Computed values

When ZnO(0001) contacted by Rh2Ge is calculated with DFT (r2SCAN), the interface energy is 1.38 J m-2.